DFT results

formula, space group, case, theory, zero phonon line (electron capture at charge +2) [eV], relaxation energy (electron capture at charge +2) [eV], mean phonon energy (electron capture at charge +2) [meV], lower bound on the Huang Rhys factor (electron capture at charge +2), classical barrier to nonradiative capture (electron capture at charge +2) [eV], emission peak if radiative (electron capture at charge +2) [eV]
MgZn7Se8, "F-43m, cubic", "Ge incorporated on the Mg sublattice (GeMg), an ordered alloy", HSE06, 1.25, 0.56, 24, 22.8, 0.22, 0.69